DFT results

BeGeSb2 in I-42d, Si substituting for Ge, 1 in 10
functional: GGA-PBEsol
theoretical E_gap (HOMO-LUMO): 0.000 eV

Nb2 Ta1 in I4/mmm, (001) surface plane, film thickness 9.8 Å
functional: r2SCAN+SOC
surface energy σ: 2.4 J/m^2

Ca3Pd2Au7 in C2/m, Zr substituting for Ca (20-fold site), 1 in 9
functional: GGA-PBEsol
density of states within about 0.4 eV of the Fermi energy: 0.461 states/eV per atom

Al2 C4 Mo3 Ta3 in P-3m1, neutral Mo vacancy (3-fold site), calculated in a cell of 48 atoms
functional: HSE06 hybrid DFT
density of states within about 0.4 eV of the Fermi energy: 0.304 states/eV per atom

Al3 Ga1 In2 P6 in P3m1, neutral Al vacancy (site 2 of 3), calculated in a cell of 36 atoms
functional: PBEsol+D3(BJ)
largest single-site spin moment (m_max): 0.107 μB

ordered CdS0.5Se0.5 in Pmm2, neutral Cd vacancy (site 6 of 6), 32-atom supercell, referenced to the pure elements
functional: r2SCAN+rVV10
defect formation energy: 3.8 eV

Nb1 W2 in Cmmm, (100) surface plane, film thickness 6.4 Å
functional: HSE06 hybrid DFT
theoretical energy band gap: 0.0 eV

Co1 Pd1 Y4 in C2/c, (010) surface plane, film thickness 13.1 Å
functional: HSE06 hybrid DFT
remark: doubtful: it includes the strain energy of another functional's geometry
surface energy σ: 0.8 J/m^2

Ag2 Cu6 Rh1 in Imm2
functional: MACE-MPA-0 (machine-learned potential)
compression modulus: 126 GPa

Mo4 Ta1 W4 in I4/mmm, (100) surface plane, film thickness 9.5 Å
functional: EAM (force field)
surface energy σ: 2.5 J/m^2

SrAu2SnSe2S2 in C2
functional: r2SCAN meta-GGA
remark: doubtful: it relaxed to a cell whose proportions differ from the given one's by over 8%
formation energy per atom: -0.8 eV per atom

F6 Ga1 Ni1 Tl1 in P312, (11-20) surface plane, film thickness 7.8 Å
functional: GGA-PBEsol
magnetic moment: 0.2 Bohr magnetons per atom

SrCdSbBr in R-3m, neutral H interstitial, 32-atom cell
functional: r2SCAN+D3(BJ)
displacement d_max of the most displaced host atom: 0.247 Å

C1 N2 Nb2 Ta1 in P-6m2, W dopant on a Nb site (next to 3 C and 3 N), substitution level 1/16
functional: HSE03
density of states within about 0.4 eV of the Fermi energy: 0.272 states/eV per atom

CrCo2Ga in Fm-3m, Si substituting for Ga, 1 in 8
functional: BEEF-vdW
ΔE_sub: -1.0 eV

Ca1 Hg2 in P6/mmm, (11-20) surface plane, film thickness 12.2 Å
functional: HSE06 hybrid DFT
remark: doubtful
density of states within about 0.2 eV of the Fermi energy: 0.509 states/eV per atom